{"formula": "Si–N bond-breaking reaction between HF and Si(OH)2-NH in the Si3N4 model ring Si(OH)2NH(SiH2NH)3 under aqueous conditions", "case": "3 further explicit waters, etchant at 1 mol/L, an alternative to the lowest path found, associative path", "xc": "LC-ωPBE-D3(BJ)/SMD//B3LYP-D4", "remark": "this method missed its lab check; ωB97M-V's Si-N barriers are far below those from measured etch rates", "Gibbs energy barrier at 25 °C (largest rise from the reactants or any minimum reached first) [kJ/mol]": 55.7}
{"formula": "the aqueous cleavage of the Si-O bond of Si(OH)3-OGe(OH)3 (a cluster model of SiGe's oxide) by HF with H3O⁺", "case": "3 further explicit waters, etchant at 1 mol/L, its parts already together, associative path", "xc": "ωB97M-V/C-PCM//B3LYP-D4", "remark": "this method missed its lab check", "Gibbs energy barrier at 25 °C (largest rise from the reactants or any minimum reached first) [kJ/mol]": 67.1, "log10 of the Eyring rate per bond in s⁻¹ (25 °C, 1 mol/L of preassociated etchant)": 1.0}
{"formula": "Si-C bond breaking by OH⁻ in the water-solvated SiF3-CH3 cluster model of a low-permittivity organosilicate", "case": "4 further explicit waters, etchant at 1 mol/L, an alternative to the lowest path found, associative path", "xc": "r²SCAN-D4/SMD//B3LYP-D4", "remark": "this method missed its lab check", "Gibbs energy barrier at 25 °C (largest rise from the reactants or any minimum reached first) [kJ/mol]": 124.5}
{"formula": "aqueous cleavage of the Si-N bond of Si(NH2)2-NH in the ring Si(NH2)2NH(SiH2NH) (a cluster model of silicon nitride) by F⁻", "case": "3 further explicit waters, etchant at 1 mol/L, associative path", "xc": "r²SCAN-D4/SMD//B3LYP-D4", "remark": "this method missed its lab check; ωB97M-V's Si-N barriers are far below those from measured etch rates", "Gibbs energy barrier at 25 °C (largest rise from the reactants or any minimum reached first) [kJ/mol]": 49.5, "log10 of the Eyring rate per bond in s⁻¹ (25 °C, 1 mol/L of etchant)": 4.1}
{"formula": "rupture of the Si–O linkage of SiF3-OSiH3 (a molecular model of SiO2) on attack by HF together with HCl in water", "case": "3 further explicit waters, etchant at 1 mol/L, its parts already together, an alternative to the lowest path found, associative path", "xc": "r²SCAN-D4/SMD//B3LYP-D4", "remark": "this method missed its lab check", "Gibbs energy barrier at 25 °C (largest rise from the reactants or any minimum reached first) [kJ/mol]": 47.9}
{"formula": "H2SO4-assisted Si(NH2)2(OH)-NHSiH3 + H2O reaction (aqueous Si–N cleavage, silicon nitride cluster model)", "case": "3 further explicit waters, etchant at 1 mol/L, its parts already together, an alternative to the lowest path found, associative path", "xc": "r²SCAN-D4/SMD//B3LYP-D4", "remark": "this method missed its lab check; ωB97M-V's Si-N barriers are far below those from measured etch rates", "Gibbs energy barrier at 25 °C (largest rise from the reactants or any minimum reached first) [kJ/mol]": 43.3}
{"formula": "NH2O⁻-mediated Si–N bond breaking in the Si(NHSiH3)2(OH)-NHSiH3 cluster model of silicon nitride in water", "case": "3 further explicit waters, etchant at 1 mol/L, associative path", "xc": "r²SCAN-D4/SMD//B3LYP-D4", "remark": "this method missed its lab check; ωB97M-V's Si-N barriers are far below those from measured etch rates", "Gibbs energy barrier at 25 °C (largest rise from the reactants or any minimum reached first) [kJ/mol]": 47.7, "log10 of the Eyring rate per bond in s⁻¹ (25 °C, 1 mol/L of etchant)": 4.4}
{"formula": "aqueous-phase scission of the silicon–oxygen bond in SiF3-OSi(OH)2F (a molecular model for SiO2) by the F⁻ ion", "case": "3 further explicit waters, etchant at 1 mol/L, associative path", "xc": "r²SCAN-D4/SMD//B3LYP-D4", "remark": "this method missed its lab check", "Gibbs energy barrier at 25 °C (largest rise from the reactants or any minimum reached first) [kJ/mol]": 37.4, "log10 of the Eyring rate per bond in s⁻¹ (25 °C, 1 mol/L of etchant)": 6.2}
{"formula": "the aqueous cleavage of the Si-Si bond of Si(OH)3-SiH3 (a cluster model of silicon) by water", "case": "no further explicit waters, etchant at 1 mol/L, direct path with no adduct", "xc": "LC-ωPBE-D3(BJ)/SMD//B3LYP-D4", "remark": "this method missed its lab check", "Gibbs energy barrier at 25 °C (largest rise from the reactants or any minimum reached first) [kJ/mol]": 163.8, "log10 of the Eyring rate per bond in s⁻¹ (25 °C, in pure water)": -15.9}
{"formula": "hydrolysis of the Ga–P bond in the GaP cluster model Ga(OH)2(H2O)-PH2 by H2O in aqueous solution", "case": "1 further explicit water, in pure water, hydrolysis", "xc": "r²SCAN-D4/SMD//B3LYP-D4", "remark": "this method missed its lab check; the metal has fewer neighbors than in many solids, so may react far more easily than its film; the metal may hold too few waters; ωB97M-V's barriers on metals are below measured ones", "Gibbs energy barrier at 25 °C (largest rise from the reactants or any minimum reached first) [kJ/mol]": 56.1, "log10 of the Eyring rate per bond in s⁻¹ (25 °C, in pure water)": 3.0}
{"formula": "aqueous AlF2(H2O)-OAl(OH)2(H2O) + H3PO4 reaction (Al–O cleavage, Al2O3 cluster model)", "case": "3 further explicit waters, etchant at 1 mol/L, a path on which the metal first binds the new group", "xc": "r²SCAN-D4/SMD//B3LYP-D4", "remark": "this method missed its lab check; the metal has fewer neighbors than in many solids, so may react far more easily than its film; the metal may hold too few waters; ωB97M-V's barriers on metals are below measured ones; forms with a further bridge, which can be much lower, were left out", "Gibbs energy barrier at 25 °C (largest rise from the reactants or any minimum reached first) [kJ/mol]": 33.2, "log10 of the Eyring rate per bond in s⁻¹ (25 °C, 1 mol/L of etchant)": 7.0}
{"formula": "reaction Si(SiH3)(OH)F-SiH3 + H2O (Si-Si cleavage, aqueous, Si cluster model)", "case": "3 further explicit waters, in pure water, associative path", "xc": "LC-ωPBE-D3(BJ)/SMD//B3LYP-D4", "remark": "this method missed its lab check", "Gibbs energy barrier at 25 °C (largest rise from the reactants or any minimum reached first) [kJ/mol]": 94.9, "log10 of the Eyring rate per bond in s⁻¹ (25 °C, in pure water)": -3.8}
{"formula": "aqueous-phase scission of the silicon–oxygen bond in SiF3-OSi(OSiH3)3 (a molecular model for SiO2) by the F⁻ ion", "case": "3 further explicit waters, etchant at 1 mol/L, a second alternative to the lowest path found, associative path", "xc": "LC-ωPBE-D3(BJ)/SMD//B3LYP-D4", "remark": "this method missed its lab check; rough, as a constrained structure stands in for a saddle", "Gibbs energy barrier at 25 °C (largest rise from the reactants or any minimum reached first) [kJ/mol]": 46.9}
{"formula": "aqueous Si(OH)3-N(CH3)2 + HF reaction (Si–N cleavage, SiCN cluster model)", "case": "3 further explicit waters, etchant at 1 mol/L, associative path", "xc": "LC-ωPBE-D3(BJ)/SMD//B3LYP-D4", "remark": "this method missed its lab check; ωB97M-V's Si-N barriers are far below those from measured etch rates", "Gibbs energy barrier at 25 °C (largest rise from the reactants or any minimum reached first) [kJ/mol]": 22.0, "log10 of the Eyring rate per bond in s⁻¹ (25 °C, 1 mol/L of etchant)": 8.9}
{"formula": "aqueous Ge(OH)3-OGe(OH)3 + NH3 reaction (Ge–O cleavage, GeO2 cluster model)", "case": "3 further explicit waters, etchant at 1 mol/L, an alternative to the lowest path found, associative path", "xc": "ωB97M-V/C-PCM//B3LYP-D4", "remark": "this method missed its lab check", "Gibbs energy barrier at 25 °C (largest rise from the reactants or any minimum reached first) [kJ/mol]": 81.7}
{"formula": "wet-etch step in which aqueous HF breaks the Si-O bond of the arsenic-doped oxide model SiF3-OAs(OH)2", "case": "3 further explicit waters, etchant at 1 mol/L, associative path", "xc": "ωB97M-V/SMD//B3LYP-D4", "remark": "this method missed its lab check", "Gibbs energy barrier at 25 °C (largest rise from the reactants or any minimum reached first) [kJ/mol]": 43.1, "log10 of the Eyring rate per bond in s⁻¹ (25 °C, 1 mol/L of etchant)": 5.2, "log10 of the second-order Eyring rate constant per bond in L mol⁻¹ s⁻¹ (25 °C, dilute limit)": 5.2}
{"formula": "ClO⁻-mediated Ge–Ge bond oxidation of the Ge model cluster Ge(GeH3)(OH)2–GeH3 in water", "case": "3 further explicit waters, etchant at 1 mol/L, multistep oxidation", "xc": "LC-ωPBE-D3(BJ)/SMD//B3LYP-D4", "remark": "this method missed its lab check; ωB97M-V's barriers for Ge and SiGe are far above those from measured etch rates", "Gibbs energy barrier at 25 °C (largest rise from the reactants or any minimum reached first) [kJ/mol]": 113.5, "log10 of the Eyring rate per bond in s⁻¹ (25 °C, 1 mol/L of etchant)": -7.1}
{"formula": "the aqueous cleavage of the Si-N bond of Si(NHSiH3)2F-NHSiH3 (a cluster model of silicon nitride) by H2PO4⁻", "case": "3 further explicit waters, etchant at 1 mol/L, associative path", "xc": "ωB97M-V/C-PCM//B3LYP-D4", "remark": "this method missed its lab check; ωB97M-V's Si-N barriers are far below those from measured etch rates", "Gibbs energy barrier at 25 °C (largest rise from the reactants or any minimum reached first) [kJ/mol]": 36.7, "log10 of the Eyring rate per bond in s⁻¹ (25 °C, 1 mol/L of etchant)": 6.4}
{"formula": "aqueous cleavage of the Si-N bond of Si(NHSiH3)2(OH)-NHSiH3 (a cluster model of silicon nitride) by NH2OH (by its O)", "case": "3 further explicit waters, etchant at 1 mol/L, associative path", "xc": "LC-ωPBE-D3(BJ)/SMD//B3LYP-D4", "remark": "this method missed its lab check; ωB97M-V's Si-N barriers are far below those from measured etch rates", "Gibbs energy barrier at 25 °C (largest rise from the reactants or any minimum reached first) [kJ/mol]": 59.4, "log10 of the Eyring rate per bond in s⁻¹ (25 °C, 1 mol/L of etchant)": 2.4}
{"formula": "aqueous-phase scission of the silicon–oxygen bond in Si(OH)3-OSiH3 (a molecular model for SiO2) by the F⁻ ion", "case": "1 further explicit water, etchant at 1 mol/L, associative path", "xc": "PBE0-D3(BJ)/SMD//B3LYP-D4", "remark": "this method missed its lab check; with so few waters the separated reactants lie too high, so the etchant seems too reactive", "Gibbs energy barrier at 25 °C (largest rise from the reactants or any minimum reached first) [kJ/mol]": 43.4, "log10 of the Eyring rate per bond in s⁻¹ (25 °C, 1 mol/L of etchant)": 5.2}
{"formula": "reaction of HF2⁻ with Ge(OSiH3)2(SiH3)-SiH3 in water, breaking the Ge–Si bond (cluster model of native-oxide-covered SiGe)", "case": "3 further explicit waters, etchant at 1 mol/L, associative path", "xc": "LC-ωPBE-D3(BJ)/SMD//B3LYP-D4", "remark": "this method missed its lab check; rough, as its top isn't a saddle; ωB97M-V's barriers for Ge and SiGe are far above those from measured etch rates", "Gibbs energy barrier at 25 °C (largest rise from the reactants or any minimum reached first) [kJ/mol]": 159.3, "log10 of the Eyring rate per bond in s⁻¹ (25 °C, 1 mol/L of etchant)": -15.1}
{"formula": "aqueous-phase Ge–O bond scission by F⁻ in the GeF3-OSiH3 model cluster for the oxide of SiGe", "case": "3 further explicit waters, etchant at 1 mol/L, associative path", "xc": "ωB97M-V/C-PCM//B3LYP-D4", "remark": "this method missed its lab check", "Gibbs energy barrier at 25 °C (largest rise from the reactants or any minimum reached first) [kJ/mol]": 47.8, "log10 of the Eyring rate per bond in s⁻¹ (25 °C, 1 mol/L of etchant)": 4.4}
{"formula": "Si-N bond breaking in silicon nitride (modeled by the cluster Si(NH2)2F-NHSiH3) by H2O with assistance from F⁻ in aqueous solution", "case": "3 further explicit waters, etchant at 1 mol/L, an alternative to the lowest path found, associative path", "xc": "ωB97M-V/SMD//B3LYP-D4", "remark": "this method missed its lab check; ωB97M-V's Si-N barriers are far below those from measured etch rates", "Gibbs energy barrier at 25 °C (largest rise from the reactants or any minimum reached first) [kJ/mol]": 75.9}
{"formula": "the aqueous cleavage of the Si-N bond of SiH(NH2)2-NHSiH3 (a cluster model of hydrogen-rich nitride or polysilazane) by acid hydrolysis with H3O⁺", "case": "3 further explicit waters, etchant at 1 mol/L, associative path", "xc": "r²SCAN-D4/SMD//B3LYP-D4", "remark": "this method missed its lab check; probably overstates the barrier, as another protonated group would leave first; another path, with a much lower barrier, may be taken instead; ωB97M-V's Si-N barriers are far below those from measured etch rates", "Gibbs energy barrier at 25 °C (largest rise from the reactants or any minimum reached first) [kJ/mol]": 45.2, "log10 of the Eyring rate per bond in s⁻¹ (25 °C, 1 mol/L of etchant)": 4.9}